* the reaction Ta(CH3O)2(NH)* + H* → Ta(CH3O)(NH)* + CH3OH* on N-terminated ε-TaN(10-11): rev-vdW-DF2 (remark: the saddle is only one stage's, and another may be higher; DFT didn't follow the whole path) TS Ta···O distance (bond cleavage) 3.22 angstrom, length of the forming O-H bond in the transition state 1.01 angstrom, rigid-slab imaginary frequency at the first-order saddle point, given as a positive number 92 cm-1, q_Bader(ads) at the TS 0.27 e, E_ZPE(TS) − E_ZPE(IS) 0.03 eV
* elementary step Ta(CH₃O)* + H* → Ta* + CH₃OH* on TaSi₂(101̄2) with Si termination: rev-vdW-DF2 (remark: the saddle is only one stage's, and another may be higher; DFT didn't follow the whole path) TS Ta···O distance (bond cleavage) 3.22 angstrom, length of the forming O-H bond in the transition state 0.98 angstrom, rigid-slab imaginary frequency at the first-order saddle point, given as a positive number 26 cm-1, q_Bader(ads) at the TS 0.63 e, E_ZPE(TS) − E_ZPE(IS) 0.11 eV